{"formula": "an isolated pair of neutral F and Ta atoms", "case": "lowest electronic state found, spin-unrestricted", "xc": "scalar-relativistic CCSD(T)", "remark": "unlike r2SCAN's", "net unpaired electron count at an internuclear distance of 1.5 Å": 2}
{"formula": "amorphous multicomponent oxide with In, Ga and Zn cations in a mole ratio of 3:1:1", "case": "Zn atom (bonded to 5 O at 2.01 to 2.10 Å), pristine, quenched model 4", "xc": "r²SCAN with semicore states", "remark": "such values missed their lab check; a learned potential made the glass", "⁶⁷Zn NMR quadrupolar coupling parameter C_Q [MHz]": 8.4}
{"formula": "amorphous multicomponent oxide with In, Ga and Zn cations in a mole ratio of 5:1:6", "case": "Zn atom (bonded to 4 O; 3.86 Å from the defect) at an O vacancy (charge +2; the missing O was bonded to 3 In and 1 Zn; nearest metals In at 2.4 Å, In at 2.5 Å, Zn at 2.7 Å, In at 2.9 Å and Zn at 3.1 Å)", "xc": "DFT-r2SCAN", "remark": "such values missed their lab check; a learned potential made the glass", "⁶⁷Zn NMR quadrupolar coupling parameter C_Q [MHz]": -12.9, "quadrupole asymmetry parameter η": 0.40}
{"formula": "Ca-substituted wurtzite GaN, 12.5% on cation sites, with 4.17% of N sites vacant to compensate", "case": "fully relaxed, single Ga₄₂Ca₆N₄₆ SQS", "xc": "DFT-r2SCAN", "remark": "not checked against measurements; the gap is narrow, which makes responses unsure", "κ_⊥ (static, perpendicular to c, fixed strain)": 11.16, "static relative permittivity ε_r along c at constant strain": 13.55}
{"formula": "HCO* → CH* + O* on Rh(111) precovered with 7.9 O/nm²", "case": "surface cell area 1.01 nm²", "xc": "rev-vdW-DF2", "remark": "not checked against measurements; the layer rearranges into a higher form than its reference, and a lower one may exist; the search may have missed a lower arrangement of the layer", "reaction energy with each species adsorbed separately [eV]": 0.60}
{"formula": "the reactant complex of the gas-phase ligand exchange TaBr5 + AlCl3 → TaBr4Cl + AlBrCl2", "case": "singlet", "xc": "ωB97M-V//ωB97X-D3(BJ)", "remark": "not checked against measurements", "enthalpy relative to the separated reactants at 298 K [kJ/mol]": -54.8}
{"formula": "gaseous BH(NMe2)2", "case": "name: bis(dimethylamino)borane", "xc": "CCSD(T)//ωB97X-D3(BJ)", "IE_v [eV]": 7.87}
{"formula": "gas-phase silylation reaction AlH(CH₃)₂ + Si₂Cl₆ → AlH(SiCl₃)(CH₃) + SiCl₃CH₃", "xc": "PW6B95-D3(BJ)//ωB97X-D3(BJ)", "remark": "not checked against measurements", "298 K reaction enthalpy [kJ/mol]": -30.6}
{"formula": "Cl-terminated (1̄11) surface of monoclinic HfO₂ with 9.2 Cl atoms per nm²", "case": "reaction Hf(HCOO)3* + Cl* → Hf vacancy + HfCl(HCOO)3(g) at a top Hf atom (originally bonded to 4 O and 3 Cl), 1.31 nm² surface cell", "xc": "RPBE//r²SCAN+rVV10", "remark": "not checked against measurements; includes the strain of a crowded layer; may include a rearrangement of the surface", "etch product desorption energy [eV]": 0.25}
{"formula": "gas-phase reaction Mo(acac)3 → Mo(acac)2 + acac", "case": "acac: acetylacetonate", "xc": "RPBE//PBE0-D3(BJ)", "remark": "not checked against measurements", "ΔH_298K of reaction [kJ/mol]": 333.2}
{"formula": "Si(001)/SiO₂/Al₂O₃ stack", "case": "O atom (bonded to 3 Al at 1.76 to 1.88 Å; 3.8 Å into the amorphous Al2O3 from the SiO2/Al2O3 interface nearest the channel's lower face) in a stack", "xc": "r²SCAN ΔSCF on HSE06 geometries", "remark": "atoms' shifts narrowly missed their lab check; one small model of the interface; includes this model's interface dipole", "O 1s core-level shift (CLS) from the average BE inside the amorphous SiO₂ covering the channel's upper face [eV]": -0.99}
{"formula": "an isolated pair of neutral B and O atoms", "case": "lowest electronic state found, relative to the separate atoms", "xc": "scalar-relativistic r²SCAN", "remark": "not checked against measurements", "interatomic potential energy U(r) at r = 0.05 Å [eV]": 8367.3, "interatomic potential energy U(r) at r = 0.07 Å [eV]": 5370.9, "interatomic potential energy U(r) at r = 0.1 Å [eV]": 3241.1, "interatomic potential energy U(r) at r = 0.125 Å [eV]": 2297.1, "interatomic potential energy U(r) at r = 0.15 Å [eV]": 1694.0, "interatomic potential energy U(r) at r = 0.2 Å [eV]": 994.1}
{"formula": "4H-SiC", "sg": "P6₃mc", "case": "P-for-Si substitution next to N at an interstitial site, 4H polytype, charge +1, spin 1/2, on the quasi-cubic site of Si, about C1 symmetry, nucleus: C with 1 N at 1.36 Å, 1 P at 1.73 Å and 1 Si at 1.82 Å, with the most spin", "xc": "DFT-HSE06", "A(¹³C) principal value (smallest in magnitude) [MHz]": 6.41, "¹³C hyperfine tensor eigenvalue with the second-largest absolute value [MHz]": 8.22, "largest-magnitude principal component of the carbon-13 HFC tensor [MHz]": 203, "core-polarization correction to the ¹³C Fermi-contact hyperfine coupling [MHz]": -76.1}
{"formula": "Hf5NiSb3", "sg": "P63/mcm", "case": "r2SCAN structure", "xc": "PBEsol + Boltzmann transport with a constant mean free path", "remark": "the same calculation in r2SCAN missed its lab check; the mean Hall coefficient's sign depends on the scattering that is assumed; so anisotropic that a polycrystal's value can lie far from the mean", "ordinary Hall coefficient R_0 at 295 K in a weak field parallel to a (negative for electron-like carriers) [×10⁻¹⁰ m³/C]": 3.94, "low-field ordinary Hall coefficient R_H at 295 K for B ∥ c [×10⁻¹⁰ m³/C]": -0.925, "ordinary ⟨R_H⟩ (295 K, B → 0, orientation average) [×10⁻¹⁰ m³/C]": 2.32}
{"formula": "GaAs", "sg": "F4̄3m", "case": "Te_As substitutional defect at a 30° Shockley partial with As core, Burgers vector 1/6⟨112⟩, line along ⟨110⟩, glide plane (111), core structure: glide set, with its core atoms paired along the line, one defect per 16.0 Å of line", "xc": "DFT-r2SCAN", "remark": "this method missed its lab check in Si; the core shifts or is rebuilt, so it depends on the defects' spacing; includes the potential of a charged line, which depends on the cell", "binding energy to the dislocation (positive = attractive) for a mid-gap Fermi level, charge state -1 at the core and +1 in the bulk [eV]": 0.50, "defect–dislocation binding energy for q = +1, positive for attraction [eV]": 0.05}
{"formula": "fluorinated wurtzite ZnO(0001), with 5.6 bridging F per nm², after replacing 1.8 O per nm² by 2 F each", "case": "reaction O(surface) + F2(g) → 2 F(surface) + 1/2 O2(g), 1.08 nm² cell", "xc": "RPBE//r²SCAN+rVV10", "remark": "not checked against measurements; a rebuilt layer, which a real surface needn't reach; the polar slab has an unscreened field", "ΔE_r averaged over coverage from 0 to this value [eV]": -4.34}
{"formula": "gaseous GaF3(SMe2)", "case": "name: (dimethyl sulfide)trifluorogallium", "xc": "ωB97M-V without VV10//ωB97X-D3(BJ)", "remark": "not checked against measurements", "orientationally averaged static electronic polarizability [Å³]": 10.6}
{"formula": "Si-Si cleavage reaction between F⁻(aq) and the Si(OH)₃-SiH₃ cluster model of silicon", "case": "1 M etchant, 6 more waters treated explicitly, associative channel", "xc": "ωB97M-V/SMD//B3LYP-D4", "remark": "this method missed its lab check", "E_el(reactant complex) − E_el(separated reactants) [kJ/mol]": -61.1, "electronic energy of transition state 1 (silicon–fluorine bond formation) referenced to the infinitely separated reactants [kJ/mol]": -36.1, "electronic energy of formation of the first intermediate (adduct) from the isolated reactants [kJ/mol]": -52.4, "TS2 electronic energy referenced to the free reactants (Si-Si bond-breaking step) [kJ/mol]": -12.7, "E_el(INT2, bond cleaved, new group on the center) − E_el(separated reactants) [kJ/mol]": -44.3, "electronic energy of the third transition state (hydrogen transfer) with respect to the separated reactants [kJ/mol]": -35.5}
{"formula": "Al(N(CH3)2)2(Me-amd) adsorbed on Al/Rh-terminated RhAl(110)", "case": "Me-amd: N,N'-dimethylacetamidinate", "xc": "optB88-vdW//rev-vdW-DF2", "remark": "the same calculation in rev-vdW-DF2 missed its lab check on binding energies", "harmonic Gibbs free energy of adsorption at 10 Pa and 200 °C [eV]": -0.80, "harmonic Gibbs free energy of adsorption at 10 Pa and 300 °C [eV]": -0.41, "harmonic Gibbs free energy of adsorption at 10 Pa and 400 °C [eV]": -0.02}
{"formula": "Heusler MgNi2In", "sg": "Fm-3m", "xc": "TASK", "remark": "not checked against measurements", "G/A (ballistic) across (001) [×10¹⁵ S/m²]": 0.959, "G/A (ballistic) across (110) [×10¹⁵ S/m²]": 0.985, "G/A (ballistic) across (111) [×10¹⁵ S/m²]": 1.02, "mean ballistic G/A, averaged over all planes [×10¹⁵ S/m²]": 0.988}
{"formula": "B substituting for Si at the (110) twin boundary in MnP-type NiSi", "case": "1.47 solute atoms per nm²", "xc": "LAK + Landauer transport", "remark": "the same calculation in r2SCAN missed its lab check on pure metals' clean boundaries; may not be converged", "ΔRA relative to the clean boundary [fΩ m²]": 0.020, "areal resistance [fΩ m²]": 1.20, "1 − T̄ (T̄ = mean electron transmission probability) [%]": 41.9, "Landauer conductance per unit cross-sectional area [×10¹⁵ S/m²]": 0.3483}
{"formula": "vacancy-compensated Sr-doped ZrO₂ in the antipolar Pbca structure, 3.12% Sr on cation sites, 1.56% V_O on O sites", "case": "film constrained in plane to the (001) net of the polar phase, biaxially strained by +2%, own lowest-energy orientation, alloy modeled by one Zr₃₁SrO₆₃ SQS", "xc": "DFT (LDA)", "remark": "not checked against measurements", "energy above the polar Pca2_1 film [meV per formula unit]": -25.1}
{"formula": "gas-phase dissociative electron attachment e⁻ + SiHMe2Cl → SiMe2Cl⁻ + H", "xc": "B2GP-PLYP-D3(BJ)//ωB97X-D3(BJ)", "remark": "not checked against measurements", "0 K thermochemical limit for the reaction [eV]": 2.45}
{"formula": "amorphous Al₂O₃ surface with an OH density of 7.2 nm⁻²", "case": "reaction [C4H9O3P]H* + Mo(NtBu)2(NMe2)2 → [C4H9O3P]Mo(NtBu)2(NMe2)* + HNMe2 (Mo(NtBu)2(NMe2)2 = bis(tert-butylimido)bis(dimethylamido)molybdenum) at a full inhibitor layer of butylphosphonic acid (bound by BuPO3H2 + OH* → PC4H10O3* + H2O; 5.4 per nm²), A = 1.11 nm², P = 10 Pa", "xc": "transition-state theory on HSE06-D3(BJ)//r²SCAN+rVV10", "remark": "not checked against measurements; one patch of a glass that a learned potential made; the reference layer relaxed to a lower form; the slab has a lower form; with estimated vibrations", "log10 of the reactive sticking probability at 250 °C": -13.0}
{"formula": "reaction NbH3(cyclo[CCHCHCHCH])(Cp)* → NbH3(Cp)* + cyclo[CCHCHCHCH]* on Si-terminated NbSi2(10-12)", "xc": "optB88-vdW//rev-vdW-DF2", "remark": "the same calculation in rev-vdW-DF2 missed its lab check", "activation barrier relative to the adsorbed reactant [eV]": 1.13}
{"formula": "MoOBr₃* dissociation to MoOBr₂* + Br* on C/Mo(110) with 8.9 C atoms/nm²", "case": "surface cell area 1.12 nm²", "xc": "RPBE//rev-vdW-DF2", "remark": "the surface itself rearranges; the layer rearranges into a higher form than its reference, and a lower one may exist; an adsorbed state may be short-lived; the layer rearranges into a lower form than its reference; the layer has a lower arrangement that the search missed; may include a further rebuilding of the surface", "reverse barrier height, E_b,rev, from products at infinite separation on the surface [eV]": 1.58}
{"formula": "diamond cubic Si", "sg": "Fd-3m", "case": "B on Si's site next to interstitial C, charge 0, C2v symmetry, local vibrational mode: the 2nd highest of 4", "xc": "DFT-r2SCAN", "harmonic isotopic shift Δν relative to ¹²C on ¹³C labeling of the defect's C atom [cm^-1]": -24.8}
{"formula": "amorphous SiO₂ surface with an OH density of 4.1 nm⁻²", "case": "HfCl4 adsorbed on a full inhibitor layer of trimethoxy(propyl)silane (bound by Si(nPr)(OMe)3 + H* → SiC5H13O2* + CH4O; 2.8 per nm²), A = 1.45 nm², P = 10 Pa", "xc": "transition-state theory on rev-vdW-DF2//r²SCAN+rVV10", "remark": "not checked against measurements; one patch of a glass that a learned potential made; the slab has a lower form; with estimated vibrations", "log10 θ_eq of the intact molecule at 250 °C, neglecting reactions": -7.3}
{"formula": "AlN (wurtzite), Zn content 16.7% and Hf content 16.7% of cation sites", "case": "(0001) film, +1% biaxial strain, one Al₃₂Zn₈Hf₈N₄₈ SQS", "xc": "DFT (LDA)", "remark": "not checked against measurements", "cell parameter a [angstrom]": 3.225, "c lattice parameter [angstrom]": 4.955}
{"formula": "amorphous In-Zn oxide (In:Zn = 2:1)", "case": "O atom (bonded to 3 In and 1 Zn at 1.91 to 2.34 Å), defect-free, quenched sample 1", "xc": "HSE06 on r²SCAN geometries", "remark": "such values missed their lab check; a learned potential made the glass", "C_Q (e²qQ/h) of ¹⁷O [MHz]": 1.74}
{"formula": "surface reaction MoO(NH₂)Cl(ads) + H(ads) → MoO(NH₂)(ads) + HCl(ads) on Mo/N-terminated β-Mo₂N(001)", "xc": "harmonic transition-state theory on optB88-vdW//rev-vdW-DF2", "remark": "the same calculation in rev-vdW-DF2 missed its lab check on barriers; only an estimate, as no saddle converged", "lg(k_f/s⁻¹) at 200 °C, site-normalised, unit coverages": -22.8, "lg(k_f/s⁻¹) at 300 °C, site-normalised, unit coverages": -16.4, "lg(k_f/s⁻¹) at 400 °C, site-normalised, unit coverages": -12.0, "log10 of the site-normalized backward rate constant in s⁻¹ at unit coverages, 300 °C": -2.4}
{"formula": "one Ta atom on free-standing monolayer 1H-WS2 with two neighbouring S vacancies in the upper face", "xc": "rev-vdW-DF2 on r²SCAN+rVV10 geometries", "remark": "the same calculation in r2SCAN+rVV10 missed its lab check; the highest hop lies on one face, not in the crossing", "E_TS − E_free atom for penetration through the sheet [eV]": -2.08, "E_TS for penetration vs. adatom on the pristine sheet [eV]": 0.16}